Simulation summary

tetragonal CaIr3Ti2 (P4/mmm), (101) slab, 8.7 Å thick by HSE06 (remark: doubtful: it includes the strain energy of another functional's geometry) -> surface energy γ 2.3 J m⁻²